According to r²SCAN, Cs2Pb(NO3)2Cl2 (I41/amd) has a nearest neighbours (N–O) of 1.24 Å, a nearest neighbours (Pb–O) of 2.77 Å, a nearest neighbours (Pb–Cl) of 2.87 Å and a nearest neighbours (Cs–O) of 3.17 Å.
At the r²SCAN level, ordered Mg0.5Zn0.5F2 (Pnc2) shows a nearest neighbours (Mg–F) of 1.98 Å and a nearest neighbours (Zn–F) of 1.98 Å.
According to r2SCAN+rVV10, elpasolite Cs2LiYCl6 (Fm-3m) has a nearest neighbours (Li–Cl) of 2.57 Å, a nearest neighbours (Y–Cl) of 2.62 Å and a nearest neighbours (Cs–Cl) of 3.67 Å.
At the r²SCAN level, Fe2Sr2OS2F2 (I4/mmm) shows a nearest neighbours (Fe–O) of 2.01 Å, a nearest neighbours (Sr–F) of 2.47 Å and a nearest neighbours (Fe–S) of 2.62 Å.
At the r²SCAN level, Ir5NiHf2 (Pbam) shows a nearest neighbours (Hf–Ir) of 2.73 Å, a nearest neighbours (Ni–Ir) of 2.74 Å and a nearest neighbours (Ir–Ir) of 2.76 Å.
At the r²SCAN level, hexagonal elpasolite AlNaCs2F6 (R-3m) shows a nearest neighbours (Al–F) of 1.82 Å, a nearest neighbours (Na–F) of 2.29 Å and a nearest neighbours (Cs–F) of 3.07 Å.
According to r2SCAN+rVV10, LiMnO4·3H2O (P63mc) has a nearest neighbours (O–H) of 0.97 Å, a nearest neighbours (Mn–O) of 1.59 Å and a nearest neighbours (Li–O) of 2.08 Å.
At the r²SCAN level, Ti2Ca3O7 (I4/mmm) shows a nearest neighbours (Ti–O) of 1.92 Å and a nearest neighbours (Ca–O) of 2.24 Å.